Calculated properties

* Au₂CaIn₂ (No. 139), (100) face, 4.3 Å film: hybrid DFT (HSE06) calculated E_gap 0.00 eV
* CaY2Zn2, (100) film, about 12 Å thick (on the ordered crystal's own axes): DFT (PBEsol) calculated E_gap 0.00 eV
* Ru3Pt2Ag (Cm), (010) surface, 8.1 Å film: DFT (PBEsol) calculated E_gap 0.00 eV
* AsAuSn (No. 5), (100) face, 13.3 Å film: hybrid DFT (HSE06) calculated E_gap 0.00 eV
* ordered In₀.₈Al₀.₂N (No. 119), (100) face, 3.4 Å film: DFT (r2SCAN) (remark: doubtful: the cells may differ in a second way, such as a distortion that only some of them made, so their differences needn't come from the stated change) calculated E_gap 1.18 eV
* In₂LaPd, (001)-cut slab, about 11 Å thick: HISS calculated E_gap 0.00 eV
* C₄Hf₈N (No. 166): BEEF-vdW calculated E_gap 0.00 eV
* BaCa3Se4 (Imma): r2SCAN0 calculated E_gap 3.89 eV
* Ru2CoCu (P-6m2), (11-20) surface, 5.2 Å film: DFT (LDA) calculated E_gap 0.00 eV
* C₂Sc₂V (No. 15), (110) face, 9.1 Å film: DFT (PBEsol) calculated E_gap 0.00 eV
* CsH₄KPd (No. 119), (100) face, 15.2 Å film: HISS+SOC calculated E_gap 4.07 eV
* IrK₂O₄ (No. 12), (001) face, 5.8 Å film: DFT (PBEsol) calculated E_gap 0.00 eV
* AlCuRhSc (No. 216), (110) face, 6.5 Å film: hybrid DFT (HSE06) calculated E_gap 0.00 eV
* ordered Mg₀.₂Cd₀.₄Hg₀.₄Te (No. 160), (11-20) face, 9.2 Å film: hybrid DFT (HSE06) calculated E_gap 1.86 eV
* ordered Mg₀.₆Cd₀.₂Hg₀.₂Se₀.₂Te₀.₈ (No. 8): DFT (LDA) calculated E_gap 0.90 eV
* Cu₂Pd₃V (No. 123), (110) face, 11.6 Å film: DFT (PBEsol) calculated E_gap 0.00 eV
* FLuS (No. 166), (11-20) face, 7.8 Å film: DFT (r2SCAN) calculated E_gap 3.01 eV
* Cs₅CuSb₂ (No. 166): DFT (r2SCAN) calculated E_gap 1.30 eV
* Co₄CuFePd₃Pt₃ (No. 6): PBEsol+DMFT calculated E_gap 0.00 eV
* Hf₅Rh₄Zn (No. 123), (101) face, 12.9 Å film: HISS calculated E_gap 0.00 eV
* TiV₅, (110)-cut slab, about 14 Å thick ({211} on the underlying cubic axes), with Nb for the outermost V: hybrid DFT (HSE06) calculated E_gap 0.00 eV
* Al₅NiRu₄ (No. 123): DFT (LDA) calculated E_gap 0.00 eV
* Pb2SiGeO6 (Fm-3m): CAM-B3LYP calculated E_gap 4.79 eV
* GaIn₅Y₆ (No. 65), (010) face, 15.6 Å film: DFT (PBEsol) calculated E_gap 0.00 eV
* AgAl₄Cu (No. 156), (11-20) face, 8.5 Å film: hybrid DFT (HSE06) calculated E_gap 0.00 eV
* ordered Si₀.₇₅Ge₀.₂₅S₂ (No. 1): HSE06+D3(BJ) calculated E_gap 3.71 eV
* AlInO₃ (No. 62), (100) face, 5.2 Å film: HISS+SOC calculated E_gap 3.89 eV
* CuLaNiSi₂, (100)-cut slab, about 8 Å thick (on the ordered crystal's own axes): DFT (PBEsol) calculated E_gap 0.00 eV
* ordered HfSe₀.₅S₀.₅Te (No. 12): rev-vdW-DF2 calculated E_gap 0.00 eV
* Cu2CrSe4 (P-42m), sheet, 2 layers: hybrid DFT (HSE06) calculated E_gap 0.90 eV
* ordered Si₀.₅Ge₂.₅C₂ (No. 8): GFN1-xTB (tight binding) calculated E_gap 0.18 eV
* RuZn₄ (No. 87), (110) face, 4.4 Å film: DFT (r2SCAN) calculated E_gap 0.00 eV